Calculated properties

C2N4O4Te3 in C2/c, +3% uniaxial strain along [100], other dimensions held; HSE06+D3; calculated smallest direct gap 1.347 eV